r2SCAN+rVV10 gives a free-standing (101) slab of tetragonal (P42/nmc) Hf0.5Zr0.5O2 with 2 cation layers (pristine surface, alternating planes of hafnium and zirconium, indexed using lattice parameters 3.6, 3.6 and 5.2 Å) (remark: not checked against measurements) a surface stress component parallel to the 7.16 Å lattice vector (positive = tensile) of 5.78 N/m, a surface stress τ transverse to the 7.16 Å unit-cell edge (τ > 0 tensile) of 5.34 N/m and an unsigned shear surface stress along the cell's 7.16 Å side of 0.01 N/m.